Simulation summary

At the PBEsol level, Al substituting for Si (next to 2 Ge, 4 Ti and 3 Zr) in monoclinic ZrTiSiGe (space group Pm) (with 25% aluminum) shows an a of 5.227 Å, a length of lattice vector b of 3.738 Å, a cell length c of 13.67 Å, an average of the 9 shortest interatomic distances from the doping site of 2.707 Å and a change in cell volume per atom of 1.376 %.